When hexagonal MgRh5 in P-62m, no. 189 (constrained to the MgCu5 lattice) is calculated with HSE06 hybrid DFT, the calculated energy band gap is 0.00 eV.

We ran PET-OMAD-S (machine-learned potential) on tetragonal Al5NP4 in I-4, no. 82 (remark: without LO-TO splitting) and found that its highest Γ-point phonon frequency is 578 cm⁻¹.